DFT results

TcWTi8La8Sb6O48 (P312) by r2SCAN meta-GGA (remark: the magnetic order is undecided) => magnetization M 0.04 μB/atom
ReCuAgCl6 (R-3) by HSE06 hybrid DFT => computed E_g (direct) 2.33 eV, computed band gap in the presence of spin-orbit coupling 2.15 eV
Zr3Ir4 (R-3), (3-2-12) surface by r2SCAN meta-GGA => work function 4.23 eV
Ga2ScO2 (R-3m), (0001) facet by r2SCAN meta-GGA (remark: on (0001), next to Ga) => r2SCAN dissociative adsorption energy of H2 (adjacent fragments) 0.81 eV